## MoO2(CH3)Cl* dissociation into MoO2Cl* and CH3* on Mo(111)
r2SCAN+rVV10//rev-vdW-DF2 results
remark: this method puts whole depositions too far uphill
energy change of the surface reaction, each species adsorbed on its own: -0.38 eV